Simulation summary

At the CCSD(T)//ωB97X-D3(BJ) level, the gas-phase ion-pair formation e⁻ + BH2(OiPr) → BH(OiPr)⁺ + H⁻ + e⁻ (remark: not checked against measurements) shows a thermochemical threshold Eth(0 K) of 9.69 eV.
According to ωB97M-V//ωB97X-D3(BJ), the MnO + Cl⁺ dissociation channel of the isolated, rearranged MnOCl⁺ ion (remark: not checked against measurements; a ground state's spin is unsure) has an E_diss at 0 K of 6.97 eV.